{"formula": "(0001)-oriented hexagonal close-packed nickel surface", "case": "thickness t = 4.1 Å", "xc": "PBEsol", "remark": "doubtful: it includes the strain energy of another functional's geometry", "E_surf [J/m^2]": 2.20, "experiment": "Ni (fcc, Fm-3m): mean surface energy = 2.27 J/m² (value for 0 K)"}
{"formula": "(110)-oriented Fe2CoCu surface", "sg": "Pmmm", "case": "thickness t = 4.2 Å", "xc": "SevenNet-l3i5 (machine-learned potential)", "E_surf [J/m^2]": 1.67}
{"formula": "(10-10)-oriented L11 CoPt surface", "case": "thickness t = 6.2 Å", "xc": "PBE", "E_surf [J/m^2]": 1.88}
{"formula": "WGeSi", "sg": "I4mm", "case": "(110) surface, 13.9 Å film", "xc": "WC", "remark": "doubtful: it includes the strain energy of another functional's geometry", "E_surf [J/m^2]": 2.19}
{"formula": "(100)-oriented ZrPtSi2 surface", "sg": "Pmn21", "case": "thickness t = 6.1 Å", "xc": "PBEsol", "E_surf [J/m^2]": 1.44}
{"formula": "(100)-oriented In5N2P3 surface", "sg": "Imm2", "case": "thickness t = 5.8 Å", "xc": "PBEsol", "E_surf [J/m^2]": 0.80}
{"formula": "(110)-oriented PdNiSi2 surface", "sg": "Pmm2", "case": "thickness t = 6.8 Å", "xc": "r2SCAN", "E_surf [J/m^2]": 0.91}
{"formula": "dicopper oxide (Cu2O)", "sg": "Pn-3m", "case": "(111) surface, thickness t = 9.7 Å", "xc": "MACE-MPA-0 (machine-learned potential)", "E_surf [J/m^2]": 0.78}